Calculated properties

formula, symmetry, system, lab value, method, remark, result
Al2NP(11-20) slab, P3m1, 6.9 Å slab, -, PBEsol+D3(BJ), -, electron affinity 3.72 eV
wolframite-type manganese(II) molybdate(001) slab, -, 9.9 Å slab, -, PBE, not the ground state, largest spin moment on one atom 3.848 μB
La-Au-In compound LaAuIn, P-62m, "copper on the gold site (CuAu) (next to 6 In and 3 La), 1 in every 9 substituted", -, SevenNet-0 (machine-learned potential), -, substitution energy 1.02 eV
BaZrO3, I4/mcm, "N substituting for O (6-fold site), 8.33% N", -, r2SCAN, -, lattice constant a 5.938 Å; lattice constant c 8.527 Å; mean distance from the doped site to its 2 nearest neighbours 2.171 Å; change in volume per atom 1.036 %
hafnium titanate (HfTiO4), P21212, -, -, PBEsol, -, volume 11.2 Å³ per atom
rock salt sodium fluoride, -, "potassium on the sodium site (KNa), 1 in every 16 substituted", -, PBEsol, -, substitution energy 0.33 eV
Fe-W-Co-Ni compound Fe3WCo2Ni2, Cmm2, -, -, LDA, -, formation energy -0.02 eV per atom
GeSi15, Cm, "neutral silicon vacancy (VSi) (site 3 of 15), 48-atom cell, Si-rich growth conditions", -, PBEsol, doubtful, formation energy 3.59 eV
indium(III) arsenide (InAs), -, "(110) film, roughly 9 Å in thickness, outermost As sites occupied by N", -, LDA, -, electron affinity 4.96 eV
WSiC2(11-20) slab, P3m1, 9.3 Å slab, -, r2SCAN, -, work function 4.57 eV
Cu3VSe2S2, Cmm2, -, -, PBE, doubtful, static dielectric constant 8.0
In3AsSb2, P3m1, "lead on the indium site (PbIn) (next to 3 As and 1 Sb), 16.7% Pb-doped", -, PBEsol, -, lattice constant a 4.584 Å; lattice constant c 11.07 Å; mean distance from the doped site to its 4 nearest neighbours 2.822 Å; change in volume per atom 3.389 %
zirconium niobium carbide (ZrNbC2), R-3m, -, -, PBEsol, -, lattice constant a 3.211 Å; lattice constant c 15.79 Å; density 7.354 g/cm³; mean distance to the nearest neighbour 2.256 Å; shortest distance between two atoms 2.238 Å
potassium bismuth disulfide (KBiS2), P4/mmm, "(110)-oriented surface, 17.8 Å slab", -, PBEsol, -, mean distance to the nearest neighbour 2.738 Å; distance between the film's outermost nuclei 17.94 Å; shortest distance between two atoms 2.548 Å
romarchite (stannous oxide), -, "sheet, 4 layers thick", bulk SnO (P4/nmm): smallest direct gap 2.27 eV, vdW-DF-cx, -, calculated smallest direct gap 1.720 eV
In3GaSe3S, P3m1, "neutral indium antisite on the gallium site (InGa), 32 atoms per supercell, pure elements as reference", -, PBE+D3(BJ), -, formation energy 0.09 eV
tantalum vanadium phosphide (TaVP2), Imm2, "(100)-oriented surface, 4.9 Å slab", -, PBE, -, density of states within about 0.2 eV of the Fermi level 1.131 states/eV per atom
HgZnSeTe, R3m, "indium on the mercury site (InHg), 1 in every 7 substituted", -, TPSS, doubtful: it includes the strain energy of another functional's geometry, substitution energy -0.27 eV
antifluorite disodium sulfide(111) slab, Fm-3m, 3.8 Å slab, -, PBE, -, calculated band gap 2.32 eV
hafnium zirconium molybdenum carbide (Hf2ZrMoC4), C2/m, "(010)-oriented surface, 6.5 Å slab", -, PBE, -, density of states within about 0.2 eV of the Fermi level 0.403 states/eV per atom
GeAsSe, Pnna, -, -, rev-vdW-DF2, -, calculated band gap 1.22 eV
Ca4PAsI2, C2/m, -, -, PBE, -, hole mass (harmonic mean over directions) 0.657 m_e; shear modulus (Hill average) 19.65 GPa; Young's modulus (Hill average) 48.94 GPa
GeSnSSe(11-20) slab, R3m, 8.0 Å slab, -, PBEsol, -, surface energy 0.27 J/m²
cesium strontium bismuth antimonide (Cs5Sr2Bi2Sb), I4mm, -, -, PBE, -, volume 52.0 Å³ per atom